First-principles data

GGA-PBEsol gives Ac2Lu2Te5S [#8] (-2.4% equibiaxial strain in (010), other strain components zero) a wavenumber of the lowest-lying optical phonon at the Brillouin zone centre (negative if imaginary) of 38.83 1/cm.